Computed values

Calculations on the reaction [C6H5N]H* + Hf(NEtMe)4 → [C6H5N]Hf(NEtMe)3* + HNEtMe (Hf(NEtMe)4 = tetrakis(ethylmethylamido)hafnium) at a full inhibitor layer of aniline (bound by aniline + OH* → C6H6N* + H2O; 4.2 per nm²), less one molecule per cell, on amorphous HfO2 with 6.7 OH per nm² (1.19 nm² cell, gas at 10 Pa) with transition-state theory on r2SCAN+rVV10 (remark: not checked against measurements; crowded by its periodic images; one patch of a glass that a learned potential made; with estimated vibrations) yield a log10 of the site-normalised net rate (s⁻¹) at 150 °C, parallel reactions not considered of -6.0, a log10 of the site-normalised net rate (s⁻¹) at 250 °C, parallel reactions not considered of -5.6 and a log10 of the site-normalised net rate (s⁻¹) at 350 °C, parallel reactions not considered of -5.3.
With transition-state theory on r2SCAN+rVV10, we obtain for the reaction O-H* + MoF6 → O-MoF5* + HF at a full inhibitor layer of acetylacetone (enol) (bound by Hacac → C5H7O2* + H*; 0.7 per nm²) on a-SiO₂ with an OH site density of 4.1 sites/nm² (1.45 nm² cell, gas at 10 Pa) (remark: not checked against measurements; one patch of a glass that a learned potential made; the slab has a lower form; with estimated vibrations) a log10 of the site-normalised net rate (s⁻¹) at 250 °C, parallel reactions not considered of 0.7, a log10 of the site-normalised net rate (s⁻¹) at 400 °C, parallel reactions not considered of 0.7 and a log10 of the site-normalised net rate (s⁻¹) at 550 °C, parallel reactions not considered of 0.8.
Calculations on the reaction Ta(NMe2)5 → C10H29N5Ta* + H* (by C-H scission; Ta(NMe2)5 = pentakis(dimethylamido)tantalum) at a full inhibitor layer of acetylacetone (enol) (bound by Hacac → C5H7O2* + ½ H2; 2.5 per nm²), less one molecule per cell, on pristine Ru(0001) (1.57 nm² cell, gas at 10 Pa) with transition-state theory on rev-vdW-DF2//r2SCAN+rVV10 (remark: not checked against measurements; a product has no bond to the surface, and might desorb; assumes that the H is carried off; with estimated vibrations) yield a log10 of the site-normalised net rate (s⁻¹) at 150 °C, parallel reactions not considered of -3.4, a log10 of the site-normalised net rate (s⁻¹) at 250 °C, parallel reactions not considered of -4.0 and a log10 of the site-normalised net rate (s⁻¹) at 350 °C, parallel reactions not considered of -4.3.
Calculations on the reaction [C2H3O2]* + Mo(MeCp)(CO)2(NO) → [C2H3O2]Mo(MeCp)(CO)(NO)* + CO (Mo(MeCp)(CO)2(NO) = dicarbonyl(methylcyclopentadienyl)(nitrosyl)molybdenum) at a full inhibitor layer of acetic acid (bound by AcOH → C2H3O2* + ½ H2; 7.4 per nm²) on pristine W(110) (1.48 nm² cell, gas at 10 Pa) with transition-state theory on r2SCAN+rVV10 (remark: not checked against measurements; an unconfirmed saddle; with estimated vibrations) yield a log10 of the site-normalised net rate (s⁻¹) at 150 °C, parallel reactions not considered of -19.7, a log10 of the site-normalised net rate (s⁻¹) at 250 °C, parallel reactions not considered of -16.9 and a log10 of the site-normalised net rate (s⁻¹) at 350 °C, parallel reactions not considered of -15.0.
With transition-state theory on optB88-vdW//r2SCAN+rVV10, we obtain for the reaction MoCl5 → MoCl4* + Cl* at a full inhibitor layer of acetic acid (bound by AcOH + OH* → C2H3O2* + H2O; 5.4 per nm²) on a-Al₂O₃ with an OH site density of 7.2 sites/nm² (1.11 nm² cell, gas at 10 Pa) (remark: not checked against measurements; from a constrained structure, not a true saddle; one patch of a glass that a learned potential made; the final products' energy is unknown; the reference layer relaxed to a lower form; the slab has a lower form; with estimated vibrations) a log10 of the site-normalised net rate (s⁻¹) at 250 °C, parallel reactions not considered of -29.0, a log10 of the site-normalised net rate (s⁻¹) at 400 °C, parallel reactions not considered of -23.1 and a log10 of the site-normalised net rate (s⁻¹) at 550 °C, parallel reactions not considered of -19.3.
With transition-state theory on r2SCAN+rVV10, we obtain for the reaction [C5H7O2]* + MoOF4 → F* + [C5H7O2]MoOF3 at a full inhibitor layer of acetylacetone (enol) (bound by Hacac + NH2* → C5H7O2* + NH3; 3.4 per nm²) on non-crystalline Si₃N₄ with 4.3 surface NH₂ and 4.3 surface NH per square nanometer (1.16 nm² cell, gas at 10 Pa) (remark: not checked against measurements; its edge-sharing tetrahedra may be unusually reactive; one patch of a glass that a learned potential made; the slab has a lower form; with estimated vibrations) a log10 of the site-normalised net rate (s⁻¹) at 250 °C, parallel reactions not considered of -18.2, a log10 of the site-normalised net rate (s⁻¹) at 400 °C, parallel reactions not considered of -13.7 and a log10 of the site-normalised net rate (s⁻¹) at 550 °C, parallel reactions not considered of -10.9.
Calculations on the reaction MoO2Cl2 → MoO2Cl* + Cl* at a full inhibitor layer of butylamine (bound by BuNH2 → C4H10N* + ½ H2; 5.6 per nm²) on pristine TiN(100) (1.78 nm² cell, gas at 10 Pa) with transition-state theory on rev-vdW-DF2//r2SCAN+rVV10 (remark: not checked against measurements; from a constrained structure, not a true saddle; the inhibitors move aside, over an unknown barrier; the rate leaves out the wait in a deeper state, so may be far too fast; the top may be a constrained point on the way into the layer; with estimated vibrations) yield a log10 of the site-normalised net rate (s⁻¹) at 250 °C, parallel reactions not considered of -3.4, a log10 of the site-normalised net rate (s⁻¹) at 400 °C, parallel reactions not considered of -2.7 and a log10 of the site-normalised net rate (s⁻¹) at 550 °C, parallel reactions not considered of -2.3.